First-principles data

CaSrNCl (R3m) ((0001) biaxial strain, ε = +3.6%) was studied in GGA-PBEsol, where its theoretical band gap equals 2.16 eV.

Nb2Ti2HfN5 (R3m) (under uniaxial strain of +2% in the [0001] direction) was studied in GGA-PBE, where its theoretical band gap equals 0.00 eV.